| formula | case | functional | remark | result |
|---|---|---|---|---|
| Si0.5Ge0.5(100)-(2×1), with one H on each dimer atom | reaction MoOCl4 → MoOCl3* + Cl* (opening one of the surface's Si-Ge bonds), 1.22 nm² cell, gas at 10 Pa | transition-state theory on HSE06-D3(BJ)//r2SCAN+rVV10 | r2SCAN+rVV10 missed its lab check on sticking probabilities; a lower path may exist; a spin crossing wasn't calculated; a structure isn't fully relaxed; an electron probably moves on adsorption; its electronic state is in doubt; one random arrangement of the alloy; other bonds change too; with estimated vibrations | log10 k_fwd (k_fwd in s⁻¹, adsorbed reactant) at 250 °C 4.5 |
| clean Ru(0001) surface | reaction [C4H9S]* + Ru(acac)3 → acac* + [C4H9S]Ru(acac)2 (Ru(acac)3 = tris(acetylacetonato)ruthenium) at a full inhibitor layer of butanethiol (bound by BuSH → C4H9S* + ½ H2; 5.7 per nm²), 1.57 nm² cell, gas at 10 Pa | transition-state theory on optB88-vdW//r2SCAN+rVV10 | not checked against measurements; a surface atom is drawn up, over an unknown barrier; an inhibitor lifts off the surface, over an unknown barrier; from a constrained structure, not a true saddle; includes a rearrangement of the surface; its electronic state is in doubt; the final products' energy is unknown; the top may be a constrained point on the way into the layer; with estimated vibrations | log10 of the site-normalised net rate (s⁻¹) at 150 °C, parallel reactions not considered -78.5; log10 of the site-normalised net rate (s⁻¹) at 250 °C, parallel reactions not considered -64.9; log10 of the site-normalised net rate (s⁻¹) at 350 °C, parallel reactions not considered -55.6 |
| amorphous Al2O3 with 7.2 OH per 100 Å² of surface | bis(acetylacetonato)dioxomolybdenum adsorbed on a full inhibitor layer of acetylacetone (enol) (bound by Hacac + OH* → C5H7O2* + H2O; 3.6 per nm²), 1.11 nm² cell | HSE06-D3(BJ)//r2SCAN+rVV10 | not checked against measurements; crowded by its periodic images; one patch of a glass that a learned potential made; the slab has a lower form | energy change on adsorption of the intact molecule (negative if bound) -0.85 eV |
| clean W(110) surface | reaction Mo(NMe2)4 → Mo(NMe2)3* + NMe2* (Mo(NMe2)4 = tetrakis(dimethylamido)molybdenum) at a full inhibitor layer of butanethiol (bound by BuSH → C4H9S* + ½ H2; 6.1 per nm²), less one molecule per cell,, 1.48 nm² cell, gas at 10 Pa | transition-state theory on r2SCAN+rVV10 | not checked against measurements; from a constrained structure, not a true saddle; its electronic state is in doubt; the reference layer relaxed to a lower form; with estimated vibrations | log10(ν / s⁻¹) of the reaction out of the adsorbed state at 250 °C 8.6; log10 k_fwd (k_fwd in s⁻¹, adsorbed reactant) at 250 °C -58.7 |
| dehydrated a-SiO2 (1.4 free OH nm⁻², strained and exposed Si) | reaction O-H* + RuCp2 → O-Ru(C5H5)* + CpH (RuCp2 = bis(cyclopentadienyl)ruthenium), 1.45 nm² cell | ωB97M-V//r2SCAN+rVV10 | not checked against measurements; one patch of a glass that a learned potential made; the slab has a lower form | ΔE_rxn (separated reactants → adsorbed products) 0.63 eV; overall reaction energy, separated reactants to separated products 2.07 eV; desorption energy of the gaseous by-product 1.44 eV |
| amorphous HfO2 with 6.7 OH per nm² | reaction O-H* + MoCl5 → O-MoCl4* + HCl at a full inhibitor layer of bis(dimethylamino)dimethylsilane (bound by SiMe2(NMe2)2 + H* → SiC4H12N* + C2H7N; 1.7 per nm²), less one molecule per cell,, 1.19 nm² cell | optB88-vdW//r2SCAN+rVV10 | not checked against measurements; one patch of a glass that a learned potential made | ΔE_rxn (separated reactants → adsorbed products) -1.84 eV; overall reaction energy, separated reactants to separated products -1.39 eV |
| amorphous TiO2 with 4.1 OH per nm² | tetrakis(dimethylamido)titanium adsorbed on a full inhibitor layer of acetylacetone (enol) (bound by Hacac + OH* → C5H7O2* + H2O; 2.0 per nm²), 1.46 nm² cell | rev-vdW-DF2//r2SCAN+rVV10 | not checked against measurements; one patch of a glass that a learned potential made | energy change on adsorption of the intact molecule (negative if bound) -0.89 eV |
| clean TiN (100) facet | MoCl5 adsorbed on a full inhibitor layer of 2,2,6,6-tetramethyl-3,5-heptanedione (enol) (bound by Hthd → C11H19O2* + ½ H2; 1.7 per nm²), less one molecule per cell,, 1.78 nm² cell, gas at 10 Pa | transition-state theory on optB88-vdW//r2SCAN+rVV10 | not checked against measurements; its electronic state is in doubt; with estimated vibrations | log10 of the equilibrium site occupancy (fraction of sites) by the intact molecule at 400 °C, neglecting reactions 0.0 |
| adsorbate-free (010) face of NiSi (Miller indices referred to the Pnma cell with b shortest) | reaction [C4H9S]* + Ru(EtCp)2 → EtCp* + [C4H9S]Ru(EtCp) (Ru(EtCp)2 = bis(ethylcyclopentadienyl)ruthenium) at a full inhibitor layer of butanethiol (bound by BuSH → C4H9S* + H*; 4.4 per nm²), 1.13 nm² cell, gas at 10 Pa | transition-state theory on optB88-vdW//r2SCAN+rVV10 | not checked against measurements; from a constrained structure, not a true saddle; the final products' energy is unknown; the slab has a lower form; with estimated vibrations | log10 of the site-normalised net rate (s⁻¹) at 150 °C, parallel reactions not considered -52.5; log10 of the site-normalised net rate (s⁻¹) at 250 °C, parallel reactions not considered -42.8; log10 of the site-normalised net rate (s⁻¹) at 350 °C, parallel reactions not considered -36.1 |
| clean Mo(110) surface | reaction CoCp2 → C10H9Co* + H* (by C-H scission; CoCp2 = bis(cyclopentadienyl)cobalt), 1.12 nm² cell | RPBE//r2SCAN+rVV10 | not checked against measurements | reaction energy to the adsorbed products relative to the separated reactants (annealed surface) -2.07 eV |
| clean distorted cubic-phase TaN(100) | reaction MoO2Cl2 → MoO2Cl* + Cl* at a full inhibitor layer of pyridine (bound by pyridine → C5H4N* + ½ H2; 5.2 per nm²), less one molecule per cell,, 1.54 nm² cell | rev-vdW-DF2//r2SCAN+rVV10 | not checked against measurements; its electronic state is in doubt; the ideal slab's distortion is peculiar to this cell | ΔE_rxn (separated reactants → adsorbed products) -2.53 eV |
| bare Cu(111) | bis(ethylcyclopentadienyl)ruthenium adsorbed on a full inhibitor layer of 1,3-diisopropylimidazol-2-ylidene (bound by IiPr → IiPr*; 1.3 per nm²), less one molecule per cell,, 1.48 nm² cell | rev-vdW-DF2//r2SCAN+rVV10 | not checked against measurements | energy change on adsorption of the intact molecule (negative if bound) -1.03 eV |
| amorphous Si3N4 surface with 4.3 F atoms and 4.3 NH groups per nm² | tricarbonyl(2,3-dimethylbutadiene)ruthenium adsorbed, 1.16 nm² cell | transition-state theory on rev-vdW-DF2//r2SCAN+rVV10 | not checked against measurements; one patch of a glass that a learned potential made; the slab has a lower form | Arrhenius activation energy E_a,des for desorption of the intact molecule, T = 250 °C 0.58 eV; log10 of the rate coefficient for molecular desorption in s⁻¹ at 150 °C 11.0; log10 of the rate coefficient for molecular desorption in s⁻¹ at 250 °C 12.4 |
| OH-terminated a-MoO3 (4.1 OH/nm²) as a model for molybdenum native oxide | Mo(C6H6)2 adsorbed, 1.46 nm² cell | transition-state theory on optB88-vdW//r2SCAN+rVV10 | not checked against measurements; a structure isn't fully relaxed; one patch of a glass that a learned potential made | Arrhenius activation energy E_a,des for desorption of the intact molecule, T = 250 °C 2.30 eV; log10 of the rate coefficient for molecular desorption in s⁻¹ at 150 °C -9.9; log10 of the rate coefficient for molecular desorption in s⁻¹ at 250 °C -4.6; log10 of the rate coefficient for molecular desorption in s⁻¹ at 350 °C -1.1; log10 of the rate coefficient for molecular desorption in s⁻¹ at 450 °C 1.5 |
| clean Ir(111) surface | reaction RuCp2 → Ru(C5H5)* + C5H5* (RuCp2 = bis(cyclopentadienyl)ruthenium), 1.02 nm² cell, gas at 10 Pa | transition-state theory on rev-vdW-DF2//r2SCAN+rVV10 | this method missed its lab check on sticking probabilities; crowded by its periodic images; from a constrained structure, not a true saddle; the adsorbed molecule has a nearly broken bond; with estimated vibrations | log10 of the site-normalised net rate (s⁻¹) at 150 °C, parallel reactions not considered -4.9; log10 of the site-normalised net rate (s⁻¹) at 250 °C, parallel reactions not considered -1.4; log10 of the site-normalised net rate (s⁻¹) at 350 °C, parallel reactions not considered 0.9; log10 of the site-normalised net rate (s⁻¹) at 450 °C, parallel reactions not considered 2.3 |
| bare C54-TiSi2(001) | reaction C4H9S* → C4H9* + S* at a full inhibitor layer of butanethiol (bound by BuSH → C4H9S* + H*; 5.1 per nm²), 1.57 nm² cell | RPBE//r2SCAN+rVV10 | r2SCAN+rVV10 missed its lab check on layers' densities and losses; the slab has a lower form | reaction barrier 0.78 eV |
| (0001)-oriented hexagonal La2O3 with a hydroxyl-terminated surface carrying 10.0 OH sites per nm² | tricarbonyl(trimethylenemethane)ruthenium adsorbed on a full inhibitor layer of butanethiol (bound by BuSH + OH* → C4H9S* + H2O; 5.8 per nm²), 1.20 nm² cell | r2SCAN+rVV10 | not checked against measurements; the slab has a lower form; the surface has many forms, and lower ones may exist | energy change on adsorption of the intact molecule (negative if bound) -0.37 eV |
| OH-terminated wz-CoO(0001), 5.7 bridge-bonded OH per nm², a model for cobalt's native oxide | reaction O-H* + Hf(NMe2)4 → O-Hf(NMe2)3* + HNMe2 (Hf(NMe2)4 = tetrakis(dimethylamido)hafnium) at a full inhibitor layer of (dimethylamino)trimethylsilane (bound by SiMe3(NMe2) + H* → SiC3H9* + C2H7N; 2.8 per nm²), less one molecule per cell,, 1.40 nm² cell, gas at 10 Pa | transition-state theory on r2SCAN+rVV10 | not checked against measurements; with estimated vibrations | log10 of the site-normalised net rate (s⁻¹) at 150 °C, parallel reactions not considered 0.4; log10 of the site-normalised net rate (s⁻¹) at 250 °C, parallel reactions not considered -1.1; log10 of the site-normalised net rate (s⁻¹) at 350 °C, parallel reactions not considered -2.1 |
| amorphous Ta2O5 at 4.7 OH·nm⁻² bearing the O-Ru(EtCp)* species left when Ru(EtCp)(dmpd) reacts with O-H* and loses its dmpd ligand as Hdmpd | reaction Ru(EtCp)* + H2 → RuH* + EtCpH, 1.27 nm² cell, gas at 10 Pa | transition-state theory on rev-vdW-DF2//r2SCAN+rVV10 | not checked against measurements; a bond of the adsorbed molecule is much longer than in the gas; a structure isn't fully relaxed; from a constrained structure, not a true saddle; one patch of a glass that a learned potential made; the precursor's own reaction is doubtful; the slab has a lower form; with estimated vibrations | log10 of the site-normalised net rate (s⁻¹) at 150 °C, parallel reactions not considered -38.8; log10 of the site-normalised net rate (s⁻¹) at 250 °C, parallel reactions not considered -29.9; log10 of the site-normalised net rate (s⁻¹) at 350 °C, parallel reactions not considered -23.9; log10 of the site-normalised net rate (s⁻¹) at 450 °C, parallel reactions not considered -19.6 |